DFT results

PBEsol ΔSCF on r2SCAN+rVV10 geometries run on clean NiSi(010) (Pnma setting, b the shortest axis), Si atom (in H7NSi3; bonded to 2 H and N, and to Si and Ni of the surface) of reacted trisilylamine (split into H7NSi3 (on Ni and Si), H (on Si) and H (on Ni)), coverage 0.89 per nm² (remark: its lab check passed, but had no case like this; the thin slab distorts; the surface is metastable, as it has a lower form; other products may be lower) finished: Si 2p3/2 core-level binding energy relative to EF (calibrated against one experimental peak) = 100.66 eV, Si 2p3/2 core-level shift with respect to the substrate line = 0.90 eV
PBEsol ΔSCF on r2SCAN+rVV10 geometries run on Ru(0001) with one hcp-bound O atom per four top-layer Ru atoms (2×2 periodicity), Si atom (in SiH; bonded to H, and to O and 2 Ru of the surface) of reacted SiH3 (split into SiH2 (on O and Ru) and H (on Ru)), coverage 0.99 per nm² (remark: its lab check passed, but had no case like this; other products may be lower) finished: Si 2p3/2 core-level binding energy relative to EF (calibrated against one experimental peak) = 99.77 eV
r2SCAN ΔSCF on r2SCAN+rVV10 geometries run on amorphous Al2O3 with 7.2 OH per nm², Si atom (bonded to N and 3 C) of intact adsorbed trimethyl(pyrrolidino)silane, coverage 0.90 per nm² (remark: its lab check passed, but had no case like this; one small patch, and a learned potential made the glass; the surface is metastable, as it has a lower form; a bond of the surface opens) finished: Si 2p3/2 XPS binding energy referred to the vacuum level of the surface before adsorption and calibrated to a single measured peak = 106.43 eV
PBEsol ΔSCF on r2SCAN+rVV10 geometries run on clean CoSi2(111) with the surface stacking sequence Si/Co/Si, surface Si atom (bonded to 3 Co and 2 Si, and to C of the adsorbate; 0.1 Å below the adsorbate-free surface's top heavy atom) beside intact adsorbed CF3COOH, coverage 0.91 per nm² (remark: its lab check passed, but had no case like this; at best metastable, as a reacted form is lower) finished: Si 2p3/2 core-level binding energy relative to EF (calibrated against one experimental peak) = 99.46 eV, Si 2p3/2 core-level shift with respect to the substrate line = -0.12 eV
r2SCAN ΔSCF on r2SCAN+rVV10 geometries run on adsorbate-free Si(100) with buckled Si-Si dimers in a p(2×2) arrangement, Si atom (in SiH3; bonded to 3 H, and to Si of the surface) of reacted SiH3(NEt2) (split into SiH3 (on Si) and C4H10N (on Si)), coverage 0.85 per nm² (remark: its lab check passed, but had no case like this; other products may be lower) finished: Si 2p3/2 XPS binding energy referred to the vacuum level of the surface before adsorption and calibrated to a single measured peak = 104.97 eV, Si 2p3/2 core-level shift with respect to the substrate line = 0.72 eV, initial-state component of the Si 2p3/2 binding energy shift with respect to the substrate line = -0.39 eV, final-state contribution to the Si 2p3/2 core-level shift relative to the substrate peak = 1.11 eV
r2SCAN ΔSCF on r2SCAN+rVV10 geometries run on bare (0001)-oriented β-Si3N4 surface, surface Si atom (bonded to 3 N, and to Cl of the adsorbate; 0.3 Å below the adsorbate-free surface's top heavy atom) beside intact adsorbed AlMe2Cl, coverage 0.67 per nm² (remark: its lab check passed, but had no case like this; the surface is metastable, as it has a lower form; at best metastable, as a reacted form is lower) finished: Si 2p3/2 XPS binding energy referred to the vacuum level of the surface before adsorption and calibrated to a single measured peak = 108.20 eV, Si 2p3/2 core-level shift with respect to the substrate line = 1.39 eV, initial-state component of the Si 2p3/2 binding energy shift with respect to the substrate line = 1.42 eV, final-state contribution to the Si 2p3/2 core-level shift relative to the substrate peak = -0.03 eV
PBEsol ΔSCF on r2SCAN+rVV10 geometries run on amorphous SiO2 with 2.1 OSiMe3 and 2.1 OH per nm², surface Si atom (bonded to 4 O; 4.1 Å below the surface's top heavy atom; one of 6 alike) (remark: its lab check passed, but had no case like this; one small patch, and a learned potential made the glass; the surface is metastable, as it has a lower form) finished: vacuum-referenced Si 2p3/2 core-level binding energy calibrated against one experimental peak = 107.91 eV, Si 2p3/2 core-level shift with respect to the substrate line = -0.22 eV
HSE06 ΔSCF on r2SCAN+rVV10 geometries run on gaseous dimethylsilane (SiH2Me2), Si atom (bonded to 2 H and 2 C), isolated molecule finished: vacuum-referenced Si 2p3/2 core-level binding energy calibrated against one experimental peak = 106.29 eV, Si 2p3/2 BE shift from Si with 4 bonded H neighbors in SiH4 vapor = -0.81 eV
PBEsol ΔSCF on r2SCAN+rVV10 geometries run on hydrogen-terminated 4H-SiC(0001) with a single Si–H bond on every outermost Si atom, surface Si atom (bonded to 3 C, and to F of the adsorbate; 0.1 Å below the adsorbate-free surface's top heavy atom) beside reacted XeF2 (split into Xe (with no bond to the surface), HF (with H from the slab, with no bond to the surface) and F (on Si)), coverage 1.02 per nm² (remark: its lab check passed, but had no case like this; other products may be lower) finished: Si 2p3/2 XPS binding energy referred to the vacuum level of the surface before adsorption and calibrated to a single measured peak = 106.32 eV, Si 2p3/2 core-level shift with respect to the substrate line = 0.74 eV
PBEsol ΔSCF on r2SCAN+rVV10 geometries run on bare monoclinic-phase HfO2 (-111) substrate, Si atom (in F3Si; bonded to 3 F, and to O of the surface) of reacted SiF4 (split into F3Si (on Hf and O) and F (on Hf)), coverage 0.76 per nm² (remark: its lab check passed, but had no case like this; other products may be lower) finished: Si 2p3/2 XPS binding energy referred to the vacuum level of the surface before adsorption and calibrated to a single measured peak = 109.39 eV
RPBE ΔSCF on r2SCAN+rVV10 geometries run on bare (110) face of RuAl, Si atom (bonded to N and 3 C; one of 2 alike) of intact adsorbed SiMe3(NHSiMe3), coverage 1.00 per nm² (remark: its lab check passed, but had no case like this; at best metastable, as a reacted form is lower; the hole is probably overscreened in this small cell) finished: Si 2p3/2 core-level binding energy relative to EF (calibrated against one experimental peak) = 100.72 eV
r2SCAN ΔSCF on r2SCAN+rVV10 geometries run on H:Si0.5Ge0.5(100)-(2×1) with both atoms of every dimer singly H-terminated, surface Si atom (bonded to H, Si and Ge, and to C of the adsorbate; level with the adsorbate-free surface's top heavy atom) beside reacted CF2 (inserted into a surface Ge-Si bond), coverage 0.82 per nm² (remark: one random arrangement of the alloy; other products may be lower) finished: Si 2p3/2 XPS binding energy referred to the vacuum level of the surface before adsorption and calibrated to a single measured peak = 104.36 eV, Si 2p3/2 core-level shift with respect to the substrate line = 0.41 eV, initial-state component of the Si 2p3/2 binding energy shift with respect to the substrate line = -0.08 eV, final-state contribution to the Si 2p3/2 core-level shift relative to the substrate peak = 0.49 eV